compound & symmetry & functional & result \\
\hline
Zr3Fe2In3 & P-62m & r²SCAN & main component V_zz of the EFG tensor at In -9.89 ×10²¹ V/m²; η_Q(In) 0.68; magnitude of e²qQ/h at the In site 185 MHz; highest In NQR frequency 29.6 MHz \\
AcBeThN3 & P21/m & r²SCAN & main component V_zz of the EFG tensor at Be -0.76 ×10²¹ V/m²; η_Q(Be) 0.18; magnitude of e²qQ/h at the Be site 0.975 MHz; highest Be NQR frequency 0.490 MHz; main component V_zz of the EFG tensor at Ac -28.4 ×10²¹ V/m²; η_Q(Ac) 0.18 \\
post-perovskite sodium zinc fluoride & - & r²SCAN & main component V_zz of the EFG tensor at Na 0.31 ×10²¹ V/m²; η_Q(Na) 0.59; magnitude of e²qQ/h at the Na site 0.777 MHz; highest Na NQR frequency 0.410 MHz; main component V_zz of the EFG tensor at Zn 2.09 ×10²¹ V/m²; η_Q(Zn) 0.44 \\
Fe2Pt3Cu2 & Cmmm & r²SCAN & main component V_zz of the EFG tensor at Fe 3.92 ×10²¹ V/m²; η_Q(Fe) 0.54; main component V_zz of the EFG tensor at Cu -1.73 ×10²¹ V/m²; η_Q(Cu) 0.22; magnitude of e²qQ/h at the Cu site 9.22 MHz; highest Cu NQR frequency 4.65 MHz \\
In2Te2Se & Cc & r²SCAN+rVV10 & main component V_zz of the EFG tensor at Se -33.2 ×10²¹ V/m²; η_Q(Se) 0.30 \\
LaY2Pt9 & R-3m & r²SCAN & main component V_zz of the EFG tensor at La 15.9 ×10²¹ V/m²; η_Q(La) 0.00; magnitude of e²qQ/h at the La site 79.4 MHz; highest La NQR frequency 17.0 MHz; main component V_zz of the EFG tensor at Y 1.41 ×10²¹ V/m²; η_Q(Y) 0.00 \\
La2IrPd3Sb4 & P-4m2 & r²SCAN & main component V_zz of the EFG tensor at La -1.50 ×10²¹ V/m²; η_Q(La) 0.39; magnitude of e²qQ/h at the La site 7.45 MHz; highest La NQR frequency 1.57 MHz \\
Ti4NbS8 & R-3m & r²SCAN & main component V_zz of the EFG tensor at Nb 4.25 ×10²¹ V/m²; η_Q(Nb) 0.00; magnitude of e²qQ/h at the Nb site 32.9 MHz; highest Nb NQR frequency 5.48 MHz \\
Sr2RuO5 & Pnma & r²SCAN & main component V_zz of the EFG tensor at Ru 10.1 ×10²¹ V/m²; η_Q(Ru) 0.88; magnitude of e²qQ/h at the Ru site 112 MHz; highest Ru NQR frequency 30.2 MHz \\
BaPd2SnSb & P4/nmm & r²SCAN & main component V_zz of the EFG tensor at Sb -24.3 ×10²¹ V/m²; η_Q(Sb) 0.00; magnitude of e²qQ/h at the Sb site 319 MHz; highest Sb NQR frequency 95.8 MHz \\
RbAuScTe3 & P21/m & r²SCAN+rVV10 & main component V_zz of the EFG tensor at Rb -2.18 ×10²¹ V/m²; η_Q(Rb) 0.22; magnitude of e²qQ/h at the Rb site 7.03 MHz; highest Rb NQR frequency 3.54 MHz; main component V_zz of the EFG tensor at Sc -1.81 ×10²¹ V/m²; η_Q(Sc) 0.66 \\
B33 ZrPt & - & r²SCAN & main component V_zz of the EFG tensor at Zr -1.12 ×10²¹ V/m²; η_Q(Zr) 0.96; magnitude of e²qQ/h at the Zr site 4.76 MHz; highest Zr NQR frequency 1.27 MHz \\
Tl3Sr2PaS6 & C2/m & r²SCAN+rVV10 & main component V_zz of the EFG tensor at Sr 2.89 ×10²¹ V/m²; η_Q(Sr) 0.39; magnitude of e²qQ/h at the Sr site 21.3 MHz; highest Sr NQR frequency 3.51 MHz; main component V_zz of the EFG tensor at Pa 5.39 ×10²¹ V/m²; η_Q(Pa) 0.35 \\
BaGaBi2 & P4/mmm & r²SCAN+rVV10 & main component V_zz of the EFG tensor at Ba -2.35 ×10²¹ V/m²; η_Q(Ba) 0.00; magnitude of e²qQ/h at the Ba site 13.4 MHz; highest Ba NQR frequency 6.70 MHz; main component V_zz of the EFG tensor at Ga 3.10 ×10²¹ V/m²; η_Q(Ga) 0.00 \\
Pd2GeSb & P21/c & r²SCAN & main component V_zz of the EFG tensor at Ge -8.28 ×10²¹ V/m²; η_Q(Ge) 0.49; magnitude of e²qQ/h at the Ge site 39.2 MHz; highest Ge NQR frequency 6.41 MHz; main component V_zz of the EFG tensor at Sb 6.29 ×10²¹ V/m²; η_Q(Sb) 1 \\
SrLaCuRuO6 & Pc & r²SCAN+U & main component V_zz of the EFG tensor at Ru 4.06 ×10²¹ V/m²; η_Q(Ru) 0.14; magnitude of e²qQ/h at the Ru site 45.1 MHz; highest Ru NQR frequency 13.5 MHz \\